Simulation summary

Within r2SCAN meta-GGA, O vacancy with 2 added H atoms near the amorphous Al2O3/amorphous SiO2 interface (5.2 Å into the amorphous Al2O3 from interface 1) (remark: one site in one model; includes a wider rearrangement of the stack; the same calculation in HSE06 missed its lab check) is found to have an Et − Ev (+2/0), a-Al2O3 of 3.34 eV.
Within HSE06 hybrid DFT, an As vacancy near the interface of Al2O3 on In0.5Ga0.5As(110) (3.1 Å into the In0.5Ga0.5As from interface 1, the upper (110) face of In0.5Ga0.5As against Al2O3, at a site bonded to 2 Ga + 2 In) (remark: one site in one model; includes a wider rearrangement of the stack; not converged with the cell's size; this method missed its lab check) is found to have an Et − Ev (0/-1), a-Al2O3 of 4.60 eV and a depth of the (0/-1) defect level below the conduction band edge of amorphous Al2O3 of 0.84 eV.
Within HSE06 hybrid DFT, H interstitial near the interface between Al2O3 and In-terminated InP(001) (4.4 Å into the amorphous Al2O3 from interface 1, the upper cation-terminated (001) face of InP against Al2O3, bonded to 1 O at charge +1, bonded to 2 Al at charge -1) (remark: one site in one model; one charge is only metastable; its depth differs with its charge; this method missed its lab check) is found to have an Et − Ev (+1/-1), a-Al2O3 of 4.03 eV and a depth of the (+1/-1) defect level below the conduction band edge of amorphous Al2O3 of 1.41 eV.